According to PBE+D4+SOC, Sb2Te3 (space group R-3m) (remark: doubtful: it includes the strain energy of another functional's geometry) has a formation energy of -0.12 eV/atom. Experimentally, Sb2Te3 (R-3m) has a formation enthalpy of -56.5 kJ/mol (rhombohedral, 298 K). According to optB88-vdW, a sheet of 1T-PtSe2 (space group P-3m1) (3 layers) has a cleaving energy of 0.45 J/m². According to GGA-PBE, a Mg-on-In substitution (site 1 of 2) in ordered In₀.₅Ga₀.₂₅Al₀.₂₅Sb (space group P3m1, no. 156) (-2.4% biaxial strain in the (0001) plane (indexed on the ordered cell), 1 in 8) (remark: doubtful: it includes the strain energy of another functional's geometry) has a substitutional energy of -0.37 eV. At the GGA-PBE level, the (110) surface plane of wolfram (W) (space group Im-3m, no. 229) (9.0 Å thick film) shows an average distance from each atom to its closest neighbor of 2.695 Å, a separation of the film's two opposite outermost atomic planes of 6.617 Å and a shortest nearest-neighbor distance of 2.695 Å.